With HSE06, we obtain for TiBa2LiO6 [Fm-3m] a total magnetic moment per atom of 0.3 μB per atom.
Calculations on Pb2PtSeS2 [C2/c] with PBEsol (remark: without LO-TO splitting) yield a top zone-centre optical mode of 316 cm-1.
With OFR2, we obtain for niobium nitride [P-62m] a density of states N(E) averaged over approximately E_F ± 0.4 eV of 0.167 states/eV per atom.
Calculations on SnBaTe2 [R-3m] with LDA yield a computed band gap of 1.2 eV.